First-principles data

crystal & symmetry & functional & remark & incompressibility [GPa] & measured \\
\hline
NbW4GeSi9 & I4mm & MACE-MPA-0 (machine-learned potential) & - & 267 & - \\
ordered TiW$_{0.5}$Mo$_{0.5}$Al$_6$ & P4/mmm & EAM (force field) & doubtful: it relaxed to a cell whose proportions differ from the given one's by over 8% & 64 & - \\
GdB$_6$ & Pm$\bar{3}$m & r2SCAN meta-GGA & - & 179 & bulk modulus = 190 GPa (single crystal, 298 K, X-ray compression) \\
zinc-blende CdTe & - & Stillinger-Weber (force field) & - & 43 & bulk modulus = 42.4 GPa (cubic, 298 K) \\
KTiH$_3$ & Pm$\bar{3}$m & PET-OMat-S (machine-learned potential) & not the ground state & 42 & - \\
bcc Fe & Im-3m & DFT (PBE) & - & 190 & bulk modulus = 170 GPa (α) \\
CoAgCu$_2$ & Cmmm & EAM (force field) & - & 123 & - \\
CuInS$_2$ & P6$_3$/mmc & SevenNet-0 (machine-learned potential) & - & 54 & CuInS2 (chalcopyrite, I-42d): bulk modulus = 71.1 GPa \\
ordered GaP$_{0.6}$As$_{0.4}$ & R3m & PET-OMat-S (machine-learned potential) & - & 68 & - \\
InP & P6$_3$/mmc & PET-OMAD-S (machine-learned potential) & - & 76 & InP (cubic, F-43m): bulk modulus = 71 GPa \\
Ta & Im-3m & DFT (PBEsol) & - & 205 & bulk modulus = 205.7 GPa (isothermal, piston-cylinder compression) \\
TiSnPt2S8 & C2/m & GFN1-xTB (tight binding) & doubtful: it relaxed to a cell whose proportions differ from the given one's by over 8% & 32 & - \\
Ti$_2$CoCu & P4/mmm & MACE-MPA-0 (machine-learned potential) & - & 132 & - \\
PtAu & R$\bar{3}$m & RPBE & - & 180 & - \\
MgAg$_6$Cl$_8$ & Fm$\bar{3}$m & PET-OMAD-S (machine-learned potential) & - & 46 & - \\
CdZn$_5$S$_4$Se$_2$ & P3m1 & DFT (PBE) & - & 62 & - \\